According to LAK ΔSCF on r2SCAN geometries, an O atom (neighbours In at 2.13 Å (which has 6 O), In at 2.17 Å (6 O), In at 2.26 Å (6 O), In at 2.39 Å (5 O); 3.6 Å from the defect) at interstitial H (charge -1; as H on metal; nearest metals In at 1.9 Å, In at 2.0 Å, Ga at 3.0 Å, In at 3.1 Å and In at 3.4 Å) in a-InGaO (In:Ga = 3:1) (remark: not checked against measurements; a learned potential made the glass; usually not the lowest form at this charge; includes a lasting rearrangement of the glass; without the cell's charged background, about 0.2 eV higher per unit of positive charge) has an E$_{B}$(O 1s) − ⟨E$_{B}$(O 1s, defect-free film)⟩ of -0.18 eV.